First-principles data

According to r2SCAN+rVV10, an α-phase In2Se3 monolayer (at -2% biaxial strain, in a form that is polar, but stacked as AbBaC, on the polar form's lattice) (remark: not checked against measurements) has a total energy referenced to the polar state of 10.10 meV per 5-atom cell. According to r²SCAN, an α-In2Se3-type monolayer of Ga2S3 (at +1% biaxial strain, in a form with sixfold metals and the middle anion moved along a lattice vector, on the polar form's lattice) (remark: not checked against measurements) has a total energy referenced to the polar state of 54.00 meV per 5-atom cell. According to r2SCAN+rVV10, a 2D In2S3 monolayer of the α-In2Se3 structure type (in a form that is polar, but stacked as AbBaC, on the polar form's lattice) (remark: not checked against measurements) has a total energy referenced to the polar state of 4.96 meV per 5-atom cell. At the PBEsol level, a 2D Ga2Se3 monolayer of the α-In2Se3 structure type (at -4% biaxial strain, in a form with sixfold metals and the middle anion centred (AbCaB), on the polar form's lattice) (remark: not checked against measurements; the gap closes away from the polar form, so it's sensitive to the k-mesh) shows a total energy referenced to the polar state of 154.82 meV per 5-atom cell.